Task: estimate the r2SCAN result for Na$_3$La$_2$YS$_6$ [C2/m].
Answer: computed band gap 2.87 eV

Q: What does r2SCAN give for Sr2Pd3As3 [Immm]?
A: The shortest Pd–As bond length is 2.47 angstrom, the shortest Sr–Pd bond length is 3.24 angstrom and the shortest Sr–As bond length is 3.27 angstrom.

Task: estimate the r2SCAN+rVV10 shifted to the HSE06 gap result for RbPbCuS$_2$ [P2/c].
Answer: refractive index at 589 nm normal to the bc plane 2.45, index of refraction for b-polarized light (589 nm) 2.94 and refractive index along the c axis at 589 nm 3.01

Task: estimate the r2SCAN result for Sc6Ga2Al [P-62m].
Answer: ΔE$_f$ -0.44 eV per atom

Q: What does r2SCAN+rVV10 give for C$_{10}$H$_8$B$_2$N$_4$F$_4$ [C2/m]?
A: The N 2p PDOS per atom integrated over occupied states is 3.3, the occupied N 2p band center relative to the valence band maximum is -6.04 eV, the F 2p PDOS per atom integrated over occupied states is 5.5 and the occupied F 2p band center relative to the valence band maximum is -5.14 eV.

Task: estimate the r2SCAN result for Cs$_5$TlF$_6$ [C2/m].
Answer: ΔE$_f$ -2.68 eV per atom

Task: estimate the r2SCAN result for TlBa$_3$IrO$_6$ [R-3c].
Answer: Ir 5d PDOS per atom integrated over occupied states 6.9, occupied Ir 5d band center relative to the valence band maximum -2.74 eV, O 2p PDOS per atom integrated over occupied states 5.0 and occupied O 2p band center relative to the valence band maximum -3.49 eV

Task: estimate the r2SCAN result for YAM (Y$_4$Al$_2$O$_9$).
Answer: average Bader volume per Y atom 12.6 Å³, average Bader volume per Al atom 3.6 Å³ and average Bader volume per O atom 16.1 Å³